DFT results

compound; symmetry; system; theory; result; observed
Sr₂(O₂)F₂(201̄) surface; #12; -; r²SCAN; surface energy 0.30 J/m²; -
NdInO₃ (neodymium indate); #62; -; the study of doping limits (r²SCAN, against HSE06's band edges); "n-type doping limit below the conduction-band bottom 0.25 eV; p-type doping limit above the valence-band top 0.70 eV"; -
beta-aluminum telluride; -; -; r²SCAN+rVV10; "shear modulus 11 GPa; Young's modulus 27 GPa"; -
Ba2FeNbO6; Fm-3m; -; r²SCAN; magnetic moment 0.00 μB per atom; -
Ag₂InAlSe₄; #82; -; QSGW; computed band gap 2.31 eV; -
AcSnO; #129; -; HSE; computed band gap 0.00 eV; -
ZnCr₂O₄ (zinc chromite); #227; (111) slab; r²SCAN+U; surface energy 2.17 J/m²; -
Cu3Au-type Ni₃Sn; -; -; r²SCAN; formation energy -0.12 eV per atom; Ni3Sn (LT, P63/mmc): formation enthalpy -99.6 kJ/mol (298 K, nominal composition Ni0.74Sn0.26, tin solution calorimetry)